First-principles data

With DFT (PBEsol), we obtain for trigonal TiHf2SiC4 in P3m1, No. 156 a directional harmonic mean hole mass ⟨1/mh*⟩⁻¹ of 2.956 m0, a G_VRH of 45.75 GPa, a VRH Young's modulus of 125.7 GPa, a C11 of 243.4 GPa and a C12 of 121.8 GPa.

Calculations on cubic Sr6GeO8 in Fm-3m, No. 225 with r2SCAN+D3(BJ)-ATM yield a directional harmonic mean hole mass ⟨1/mh*⟩⁻¹ of 1.333 m0.